Simulation summary

When Ba3Gd4O9 (R3) is calculated with r²SCAN, the formation energy from the elements is -3.36 eV/atom.